[rev-vdW-DF2] RuSi2Al6 [#189]: average DOS within approximately ±0.2 eV of the Fermi level = 0.307 states/eV per atom
[GGA-PBEsol] Bi2Ga2AlSb5 [#160], in the unit cell of In2Ga2AlSb5: average DOS within approximately ±0.2 eV of the Fermi level = 0.411 states/eV per atom
[HSE06+D3(BJ)] TiMoReS6 [#8], under 4.5 GPa pressure: average DOS within approximately ±0.2 eV of the Fermi level = 0.123 states/eV per atom
[OFR2] Ta2HfSiC4 [#156]: average DOS within approximately ±0.2 eV of the Fermi level = 0.346 states/eV per atom
[GGA-PBEsol] NbP [R3m]: average DOS within approximately ±0.2 eV of the Fermi level = 0.660 states/eV per atom, mean magnitude of the group velocity on the Fermi surface = 3.740 10⁵ m/s, directionally averaged bare plasma frequency = 4.255 eV, in-plane Drude plasma frequency = 4.521 eV, Drude plasma frequency for light polarized along c = 3.665 eV, ⟨ρλ⟩ (orientational average) = 11.55 10⁻¹⁶ Ω m²
[SCAN] PtCoO2 [R-3m], -1.2% biaxial strain in the (0001) plane (remark: doubtful: the average over energy may be far from the value at the Fermi level itself, and can even change the other way): average DOS within approximately ±0.2 eV of the Fermi level = 0.144 states/eV per atom
[WC] In3P2 [R-3m]: average DOS within approximately ±0.2 eV of the Fermi level = 0.267 states/eV per atom
[MVS] Ga2Al2N3Sb [#38] (remark: doubtful): average DOS within approximately ±0.2 eV of the Fermi level = 0.231 states/eV per atom
[HSE] CdY2Ag [#123], (001) plane strained biaxially by +2.4%, remaining dimensions unchanged: average DOS within approximately ±0.2 eV of the Fermi level = 0.582 states/eV per atom, mean magnitude of the group velocity on the Fermi surface = 5.382 10⁵ m/s, energy difference ΔE with respect to the unstrained lattice = 12.43 meV per atom, mean in-plane normal stress in the tension-positive convention = 3.194 GPa
[TASK] MnIr [#65] (remark: not the ground state): average DOS within approximately ±0.2 eV of the Fermi level = 0.817 states/eV per atom, mean magnitude of the group velocity on the Fermi surface = 3.519 10⁵ m/s, spin polarisation of the electronic states near the Fermi level = 50.81 %, largest atomic spin magnetic moment = 3.529 μB
[HSE] L12 Ni3Fe: average DOS within approximately ±0.2 eV of the Fermi level = 0.171 states/eV per atom, spin polarisation of the electronic states near the Fermi level = 29.38 %, largest atomic spin magnetic moment = 3.569 μB; vs measured: ordered moment = 3.1 μB (single crystal, for Fe, 300 K, atomically ordered, neutron scattering)
[HSE] YNi2In [#194]: average DOS within approximately ±0.2 eV of the Fermi level = 0.477 states/eV per atom
[r²SCAN] Sn2PbSi [#187], uniaxial ε_[0001] = -3%, ε⊥ = 0 (remark: doubtful): average DOS within approximately ±0.2 eV of the Fermi level = 0.160 states/eV per atom
[rVV10] Zr3S3Se2Te [#156], ε_biax = -2.4% in the (0001) plane: average DOS within approximately ±0.2 eV of the Fermi level = 0.239 states/eV per atom, energy difference ΔE with respect to the unstrained lattice = 11.45 meV per atom, mean in-plane normal stress in the tension-positive convention = -3.265 GPa
[r2SCAN+rVV10] BaFe2PAs [#107], +1.5% strain applied along the [100] axis: average DOS within approximately ±0.2 eV of the Fermi level = 0.544 states/eV per atom, energy difference ΔE with respect to the unstrained lattice = 1.855 meV per atom, uniaxial tensile stress (negative in compression) = 2.200 GPa
[optB88-vdW] MgZr2Rh [P4mm], +0.5% uniaxial strain along [110]: average DOS within approximately ±0.2 eV of the Fermi level = 0.515 states/eV per atom, mean magnitude of the group velocity on the Fermi surface = 3.965 10⁵ m/s, energy difference ΔE with respect to the unstrained lattice = 0.173 meV per atom, uniaxial tensile stress (negative in compression) = 0.578 GPa
[r²SCAN] CoNiGeSi [#31], in the unit cell of IrNiGeSi (remark: doubtful): average DOS within approximately ±0.2 eV of the Fermi level = 0.297 states/eV per atom
[HSE] TaRh2Zn [#139]: average DOS within approximately ±0.2 eV of the Fermi level = 0.247 states/eV per atom, mean magnitude of the group velocity on the Fermi surface = 7.964 10⁵ m/s
[PBEsol+D3] Cs2AuCdI [#129]: average DOS within approximately ±0.2 eV of the Fermi level = 0.287 states/eV per atom
[rev-vdW-DF2] MgLaGe2 [#123]: average DOS within approximately ±0.2 eV of the Fermi level = 0.495 states/eV per atom, mean magnitude of the group velocity on the Fermi surface = 6.843 10⁵ m/s
[r²SCAN] InScCu4 [#216]: average DOS within approximately ±0.2 eV of the Fermi level = 0.098 states/eV per atom
[LDA] Ga2AlPSb2 [#156]: average DOS within approximately ±0.2 eV of the Fermi level = 0.044 states/eV per atom
[r²SCAN] Zr2VS2Se4 [#156]: average DOS within approximately ±0.2 eV of the Fermi level = 0.257 states/eV per atom, spin polarisation of the electronic states near the Fermi level = 76.11 %, largest atomic spin magnetic moment = 1.436 μB
[GGA-PBEsol] Fe2Pd3Au [#123]: average DOS within approximately ±0.2 eV of the Fermi level = 0.690 states/eV per atom, spin polarisation of the electronic states near the Fermi level = -56.43 %, G_VRH = 67.99 GPa, VRH Young's modulus = 182.2 GPa, second-order elastic constant C11 = 311.1 GPa, second-order elastic constant C12 = 98.63 GPa
[optB88-vdW] HfZrMo2Si2 [#8], in the unit cell of HfZrTa2Si2: average DOS within approximately ±0.2 eV of the Fermi level = 0.651 states/eV per atom
[HSE12+SOC] La2YGa [#123] (remark: doubtful): average DOS within approximately ±0.2 eV of the Fermi level = 0.663 states/eV per atom
[r²SCAN] VPt2 [#63]: average DOS within approximately ±0.2 eV of the Fermi level = 0.896 states/eV per atom, directionally averaged bare plasma frequency = 3.664 eV, ⟨ρλ⟩ (orientational average) = 12.80 10⁻¹⁶ Ω m²
[AM05] CuNiSb [#129], in the unit cell of RhNiSb: average DOS within approximately ±0.2 eV of the Fermi level = 0.648 states/eV per atom
[r²SCAN] CoRh2Ir [I-4m2]: average DOS within approximately ±0.2 eV of the Fermi level = 0.794 states/eV per atom, mean magnitude of the group velocity on the Fermi surface = 4.349 10⁵ m/s, spin polarisation of the electronic states near the Fermi level = -19.26 %, largest atomic spin magnetic moment = 2.152 μB
[optPBE-vdW] AuAg [P-3m1]: average DOS within approximately ±0.2 eV of the Fermi level = 0.296 states/eV per atom, mean magnitude of the group velocity on the Fermi surface = 12.66 10⁵ m/s
[r²SCAN] TiNb2TaC3 [#160]: average DOS within approximately ±0.2 eV of the Fermi level = 0.514 states/eV per atom
[BEEF-vdW] Rh3PtAl4 [Pmmm], at 3 GPa: average DOS within approximately ±0.2 eV of the Fermi level = 0.285 states/eV per atom